Calculated properties

- osmium aluminum oxide OsAlO<sub>4</sub> (P2<sub>1</sub>/c): MACE-MPA-0 (machine-learned potential) shear modulus (Hill average) 97.26 GPa, Young's modulus (Hill average) 251.4 GPa, Poisson's ratio (Hill average) 0.292, longitudinal speed of sound in a polycrystal 6.514 km/s, transverse speed of sound in a polycrystal 3.528 km/s, elastic Debye temperature 544.8 K
- Co<sub>2</sub>Cu<sub>4</sub>AgNi intermetallic (Pmm2): EAM (force field) (remark: without LO-TO splitting) top optical phonon 285 cm-1
- FeCo<sub>3</sub>Pd intermetallic (P-1), uniaxial strain ε = +1% along [010]: EAM (force field) volume 12.1 Å³/atom
- La<sub>6</sub>Co<sub>2</sub>Pd intermetallic (P-31m), 67% unlike-species pairs, P-31m ordering: PBEsol+DMFT largest lasting moment of a d shell in the paramagnet 0.023 μB, largest instantaneous moment of a d shell 1.384 μB, mass enhancement of the quasiparticles 1.024